PBE0@PBE predicts that trigonal AlGa2As3 [P3m1] has a calculated E_g of 2.20 eV. HSE06 predicts that rhombohedral TaBiSr2O6 [R-3] (+3% biaxial strain in the (0001) plane, other dimensions held) has a calculated E_g of 3.36 eV.